DFT results

At the LAK on r²SCAN geometries level, an O atom (bonded to 1 In and 2 Ga; 2.46 Å from the defect) at interstitial H (charge -1; as H on metal; nearest metals In at 1.7 Å, Ga at 2.4 Å, Ga at 2.9 Å, In at 2.9 Å and In at 3.2 Å) in a-InGaZnO (In:Ga:Zn = 3:1:1) (remark: such values missed their lab check; a learned potential made the glass; usually not the lowest form at this charge) shows a ¹⁷O quadrupole coupling constant (C_Q) of 5.35 MHz.
According to HSE06 on r²SCAN geometries, an O atom (bonded to 1 In and 4 Zn; to 1 In and 3 Zn without the defect; 3.74 Å from the defect) at an O vacancy holding one H (charge -1; as H on metal; the missing O was bonded to 1 In and 3 Zn; nearest metals Zn at 1.9 Å, Zn at 2.1 Å, Zn at 2.1 Å, In at 2.2 Å and Zn at 3.1 Å) in amorphous InZnO_x (In/Zn = 1/3) (remark: such values missed their lab check; a learned potential made the glass; it may ionize in a larger cell; metals trap two of the electrons, and in HSE06 such forms are almost never as stable as charge +1; the sign means little, as η is near 1) has a ¹⁷O quadrupole coupling constant (C_Q) of -1.49 MHz.
At the LAK on r²SCAN geometries level, an O atom (bonded to 1 In and 2 Ga; 3.48 Å from the defect) at interstitial H (charge -1; as a hydroxyl; nearest metals Ga at 2.5 Å, Ga at 2.5 Å, Ga at 2.8 Å, In at 2.8 Å and In at 3.0 Å) in a-InGaZnO (In:Ga:Zn = 1:2:1) (remark: such values missed their lab check; a learned potential made the glass; it may ionize in a larger cell; metals trap two of the electrons, and in HSE06 such forms are almost never as stable as charge +1; includes a lasting rearrangement of the glass) shows a ¹⁷O quadrupole coupling constant (C_Q) of 5.57 MHz.
At the HSE06 on r²SCAN geometries level, an O atom (bonded to 3 In; 2.44 Å from the defect) at interstitial H (charge +1; as a hydroxyl; nearest metals Ga at 2.4 Å, In at 2.6 Å, In at 2.7 Å, In at 3.4 Å and In at 3.6 Å) in amorphous InGaO_x (In/Ga = 3/1) (remark: such values missed their lab check; a learned potential made the glass) shows a ¹⁷O quadrupole coupling constant (C_Q) of 4.72 MHz.
At the LAK on r²SCAN geometries level, an O atom (of a hydroxyl; neighbours Zn at 1.92 Å (which has 4 O), Zn at 2.02 Å (4 O), In at 2.34 Å (6 O); H at 1.031 Å; 1.03 Å from the defect) at interstitial H (charge +1; as a hydroxyl; nearest metals Zn at 2.3 Å, Zn at 2.4 Å, Zn at 2.5 Å, In at 2.6 Å and Zn at 2.7 Å) in amorphous InZnO_x (In/Zn = 1/2) (remark: such values missed their lab check; a learned potential made the glass; includes a lasting rearrangement of the glass) shows a ¹⁷O quadrupole coupling constant (C_Q) of -2.67 MHz and a quadrupole asymmetry parameter η of 0.48.
According to r2SCAN, an O atom (bonded to 2 Ga and 1 Zn; 2.69 Å from the defect) at an O vacancy (charge +2; the missing O was bonded to 1 In, 1 Ga and 1 Zn; nearest metals Ga at 2.4 Å, Zn at 2.6 Å, In at 2.6 Å, Ga at 2.8 Å and Ga at 2.9 Å) in a-InGaZnO (In:Ga:Zn = 1:4:1) (remark: such values missed their lab check; a learned potential made the glass) has a ¹⁷O quadrupole coupling constant (C_Q) of 5.32 MHz and a quadrupole asymmetry parameter η of 0.24.
At the r2SCAN level, an O atom (bonded to 1 Ga and 2 Zn; 3.44 Å from the defect) at two interstitial H from a split H2 (charge 0; as one H on metal and a hydroxyl; the metals nearest to either H are Zn at 1.7 Å, Zn at 1.7 Å, Zn at 2.3 Å, Ga at 2.4 Å and Ga at 2.6 Å) in amorphous InGaZnO4 of low density (5.53 g/cm³) (remark: such values missed their lab check; a learned potential made the glass) shows a ¹⁷O quadrupole coupling constant (C_Q) of 5.50 MHz and a quadrupole asymmetry parameter η of 0.37.
At the r²SCAN with semicore states level, an O atom (bonded to 1 Ga and 3 Zn at 1.90 to 2.30 Å) (the lower in coupling of 2 such) in amorphous Ga-Zn oxide (Ga:Zn = 1:2) (defect-free, quenched sample 5) (remark: such values missed their lab check; a learned potential made the glass) shows a ¹⁷O quadrupole coupling constant (C_Q) of 2.39 MHz.
According to HSE06 on r²SCAN geometries, an O atom (bonded to 4 In; 3.59 Å from the defect) at interstitial H (charge -1; as a hydroxyl; nearest metals In at 2.6 Å, Zn at 2.6 Å, In at 2.6 Å, In at 2.9 Å and Zn at 2.9 Å) in amorphous In-Zn oxide (In:Zn = 1:1) (remark: such values missed their lab check; a learned potential made the glass; metals trap two of the electrons, and in HSE06 such forms are almost never as stable as charge +1; includes a lasting rearrangement of the glass) has a ¹⁷O quadrupole coupling constant (C_Q) of -2.10 MHz.
At the r2SCAN level, an O atom (bonded to 1 Ga and 3 Zn; 3.45 Å from the defect) at an O vacancy holding one H (charge -1; as H on metal; the missing O was bonded to 4 Zn; nearest metals Zn at 1.6 Å, Zn at 1.8 Å, Zn at 2.1 Å, Zn at 2.3 Å and Zn at 3.1 Å) in amorphous GaZnO_x (Ga/Zn = 1/5) (remark: such values missed their lab check; a learned potential made the glass; it may ionize in a larger cell; metals trap two of the electrons, and in HSE06 such forms are almost never as stable as charge +1) shows a ¹⁷O quadrupole coupling constant (C_Q) of 3.40 MHz and a quadrupole asymmetry parameter η of 0.55.
At the LAK on r²SCAN geometries level, an O atom (bonded to 2 Ga at 1.75 to 1.78 Å) in amorphous GaZnO_x (Ga/Zn = 5/1) (defect-free, melt-quenched sample 5) (remark: such values missed their lab check; a learned potential made the glass) shows a ¹⁷O quadrupole coupling constant (C_Q) of 4.71 MHz.
According to r2SCAN, an O atom (neighbours Ga at 1.89 Å (which has 4 O), In at 2.09 Å (6 O), In at 2.25 Å (6 O); 2.84 Å from the defect) at an O vacancy holding one H (charge -1; as H on metal; the missing O was bonded to 3 In and 1 Zn; nearest metals In at 1.8 Å, In at 2.2 Å, Zn at 2.2 Å, In at 2.3 Å and Zn at 3.7 Å) in a-InGaZnO (In:Ga:Zn = 2:1:2) (remark: such values missed their lab check; a learned potential made the glass; it may ionize in a larger cell; metals trap two of the electrons, and in HSE06 such forms are almost never as stable as charge +1) has a ¹⁷O quadrupole coupling constant (C_Q) of 4.55 MHz and a quadrupole asymmetry parameter η of 0.12.
At the LAK on r²SCAN geometries level, an O atom (bonded to 3 In; 3.51 Å from the defect) at an O vacancy (charge +2; the missing O was bonded to 3 In; nearest metals In at 1.8 Å, In at 2.1 Å, In at 2.5 Å, In at 3.3 Å and Ga at 3.3 Å) in amorphous InGaO_x (In/Ga = 2/1) (remark: such values missed their lab check; a learned potential made the glass; includes a lasting rearrangement of the glass) shows a ¹⁷O quadrupole coupling constant (C_Q) of 5.39 MHz.
According to LAK on r²SCAN geometries, an O atom (bonded to 1 In and 2 Ga at 1.86 to 2.17 Å) in amorphous InGaO_x (In/Ga = 1/2) (defect-free, melt-quenched sample 7) (remark: such values missed their lab check; a learned potential made the glass) has a ¹⁷O quadrupole coupling constant (C_Q) of 4.18 MHz.
According to r2SCAN, an O atom (bonded to 2 In and 1 Ga; 1.54 Å from the defect) at interstitial H (charge -1; as a hydroxyl; nearest metals Ga at 2.4 Å, Ga at 2.5 Å, Zn at 2.5 Å, In at 2.7 Å and In at 2.7 Å) in amorphous In-Ga-Zn oxide (In:Ga:Zn = 3:2:1) (remark: such values missed their lab check; a learned potential made the glass; it may ionize in a larger cell; metals trap two of the electrons, and in HSE06 such forms are almost never as stable as charge +1) has a ¹⁷O quadrupole coupling constant (C_Q) of 3.96 MHz and a quadrupole asymmetry parameter η of 0.48.
At the HSE06 on r²SCAN geometries level, an O atom (bonded to 2 Ga and 1 Zn; 2.55 Å from the defect) at an O vacancy holding two H (charge 0; as two H on metals; the missing O was bonded to 2 Ga and 2 Zn; nearest metals Ga at 2.2 Å, Ga at 2.4 Å, Zn at 2.5 Å, Zn at 2.6 Å and Ga at 3.6 Å) in amorphous GaZnO_x (Ga/Zn = 2/1) (remark: such values missed their lab check; a learned potential made the glass) shows a ¹⁷O quadrupole coupling constant (C_Q) of 4.95 MHz.
At the HSE06 on r²SCAN geometries level, an O atom (bonded to 1 In and 3 Zn; 2.68 Å from the defect) at interstitial H (charge -1; as a hydroxyl; nearest metals Zn at 2.3 Å, Zn at 2.4 Å, Zn at 2.5 Å, Zn at 2.6 Å and In at 2.8 Å) in amorphous In-Ga-Zn oxide (In:Ga:Zn = 2:1:3) (remark: such values missed their lab check; a learned potential made the glass; metals trap two of the electrons, and in HSE06 such forms are almost never as stable as charge +1; includes a lasting rearrangement of the glass) shows a ¹⁷O quadrupole coupling constant (C_Q) of -1.33 MHz.
At the HSE06 on r²SCAN geometries level, an O atom (bonded to 2 In and 1 Ga; 3.13 Å from the defect) at an O vacancy with one H 2.4 Å away (charge -1; as H on metal; the missing O was bonded to 1 In, 1 Ga and 2 Zn; the metals nearest to the vacant site are Zn at 1.5 Å, Zn at 1.6 Å, In at 2.0 Å, Ga at 3.0 Å and Ga at 3.6 Å) in amorphous In-Ga-Zn oxide (In:Ga:Zn = 1:1:2) (remark: such values missed their lab check; a learned potential made the glass; it may ionize in a larger cell; metals trap two of the electrons, and in HSE06 such forms are almost never as stable as charge +1; includes a lasting rearrangement of the glass) shows a ¹⁷O quadrupole coupling constant (C_Q) of 5.05 MHz.
According to HSE06 on r²SCAN geometries, an O atom (bonded to 4 Zn; 3.08 Å from the defect) at interstitial H (charge +1; as a hydroxyl; nearest metals Zn at 2.2 Å, Zn at 2.3 Å, Zn at 2.5 Å, Zn at 2.8 Å and Zn at 2.9 Å) in amorphous InZnO_x (In/Zn = 1/5) (remark: such values missed their lab check; a learned potential made the glass) has a ¹⁷O quadrupole coupling constant (C_Q) of 1.35 MHz.
At the HSE06 on r²SCAN geometries level, an O atom (bonded to 2 In and 1 Ga; 3.10 Å from the defect) at interstitial H (charge +1; as a hydroxyl; nearest metals Ga at 2.4 Å, Ga at 2.5 Å, Ga at 2.9 Å, Ga at 2.9 Å and In at 3.4 Å) in a-InGaZnO (In:Ga:Zn = 2:3:1) (remark: such values missed their lab check; a learned potential made the glass) shows a ¹⁷O quadrupole coupling constant (C_Q) of 4.53 MHz.
According to HSE06 on r²SCAN geometries, an O atom (bonded to 3 In and 1 Ga; 3.56 Å from the defect) at an O vacancy with one H 2.6 Å away (charge -1; as H on metal; the missing O was bonded to 3 In; the metals nearest to the vacant site are In at 1.7 Å, In at 1.8 Å, In at 2.3 Å, In at 3.1 Å and Ga at 3.4 Å) in a-InGaZnO (In:Ga:Zn = 2:1:1) (remark: such values missed their lab check; a learned potential made the glass; it may ionize in a larger cell; metals trap two of the electrons, and in HSE06 such forms are almost never as stable as charge +1) has a ¹⁷O quadrupole coupling constant (C_Q) of 1.97 MHz.
According to r²SCAN with semicore states, an O atom (bonded to 1 In and 2 Ga at 1.80 to 2.18 Å) in amorphous InGaO_x (In/Ga = 1/5) (defect-free, melt-quenched sample 3) (remark: such values missed their lab check; a learned potential made the glass) has a ¹⁷O quadrupole coupling constant (C_Q) of 4.45 MHz.
At the HSE06 on r²SCAN geometries level, an O atom (bonded to 3 Ga; 3.41 Å from the defect) at an O vacancy (charge +2; the missing O was bonded to 4 Ga; nearest metals Ga at 2.1 Å, Ga at 2.1 Å, Ga at 2.3 Å, Ga at 2.4 Å and Ga at 3.1 Å) in amorphous Ga2O3 (remark: such values missed their lab check; a learned potential made the glass) shows a ¹⁷O quadrupole coupling constant (C_Q) of 5.86 MHz.
At the HSE06 on r²SCAN geometries level, an O atom (bonded to 1 Ga and 3 Zn; 3.35 Å from the defect) at an O vacancy (charge 0; the missing O was bonded to 2 Ga and 2 Zn; nearest metals Ga at 1.5 Å, Zn at 1.6 Å, Zn at 2.3 Å, Ga at 2.7 Å and Ga at 3.5 Å) in a-InGaZnO (In:Ga:Zn = 1:3:6) (remark: such values missed their lab check; a learned potential made the glass; the sign means little, as η is near 1) shows a ¹⁷O quadrupole coupling constant (C_Q) of -2.16 MHz.
At the LAK on r²SCAN geometries level, an O atom (bonded to 3 In and 1 Zn at 1.99 to 2.23 Å) in amorphous In-Zn oxide (In:Zn = 5:1) (defect-free, quenched sample 3) (remark: such values missed their lab check; a learned potential made the glass) shows a ¹⁷O quadrupole coupling constant (C_Q) of 1.83 MHz.
At the LAK on r²SCAN geometries level, an O atom (bonded to 1 In and 2 Ga at 1.85 to 2.11 Å) in amorphous InGaO_x (In/Ga = 1/1) (defect-free, melt-quenched sample 8) (remark: such values missed their lab check; a learned potential made the glass) shows a ¹⁷O quadrupole coupling constant (C_Q) of 5.92 MHz.
At the HSE06 on r²SCAN geometries level, an O atom (bonded to 2 In and 1 Zn; 2.77 Å from the defect) at an O vacancy with one H 2.8 Å away (charge -1; as H on metal; the missing O was bonded to 2 In, 1 Ga and 1 Zn; the metals nearest to the vacant site are In at 1.5 Å, In at 2.1 Å, Zn at 2.2 Å, Ga at 2.2 Å and Ga at 3.4 Å) in a-InGaZnO (In:Ga:Zn = 3:1:2) (remark: such values missed their lab check; a learned potential made the glass; metals trap two of the electrons, and in HSE06 such forms are almost never as stable as charge +1) shows a ¹⁷O quadrupole coupling constant (C_Q) of 3.80 MHz.
At the HSE06 on r²SCAN geometries level, an O atom (bonded to 2 Ga and 1 Zn; 3.21 Å from the defect) at interstitial H (charge -1; as H on metal; nearest metals Ga at 1.8 Å, Zn at 1.8 Å, Zn at 2.8 Å, In at 2.9 Å and Ga at 3.1 Å) in a-InGaZnO (In:Ga:Zn = 1:3:2) (remark: such values missed their lab check; a learned potential made the glass; usually not the lowest form at this charge; the sign means little, as η is near 1) shows a ¹⁷O quadrupole coupling constant (C_Q) of 5.12 MHz.
At the LAK on r²SCAN geometries level, an O atom (bonded to 3 In and 1 Ga; 3.84 Å from the defect) at interstitial H (charge -1; as a hydroxyl; nearest metals In at 2.7 Å, In at 2.8 Å, In at 2.8 Å, In at 3.0 Å and In at 3.0 Å) in a-InGaZnO (In:Ga:Zn = 10:1:1) (remark: such values missed their lab check; a learned potential made the glass; metals trap two of the electrons, and in HSE06 such forms are almost never as stable as charge +1; includes a lasting rearrangement of the glass) shows a ¹⁷O quadrupole coupling constant (C_Q) of 2.80 MHz.
According to r²SCAN with semicore states, an O atom (bonded to 3 Ga at 1.85 to 1.95 Å) in amorphous GaZnO_x (Ga/Zn = 1/1) (defect-free, melt-quenched sample 7) (remark: such values missed their lab check; a learned potential made the glass) has a ¹⁷O quadrupole coupling constant (C_Q) of 4.36 MHz.
According to LAK on r²SCAN geometries, an O atom (bonded to 1 In, 1 Ga and 2 Zn; 3.30 Å from the defect) at an O vacancy with one H 2.5 Å away (charge -1; as H on metal; the missing O was bonded to 2 In, 1 Ga and 1 Zn; the metals nearest to the vacant site are In at 1.8 Å, In at 1.9 Å, In at 2.7 Å, In at 3.3 Å and Ga at 3.6 Å) in a-InGaZnO (In:Ga:Zn = 5:1:3) (remark: such values missed their lab check; a learned potential made the glass; it may ionize in a larger cell; metals trap two of the electrons, and in HSE06 such forms are almost never as stable as charge +1) has a ¹⁷O quadrupole coupling constant (C_Q) of 2.23 MHz.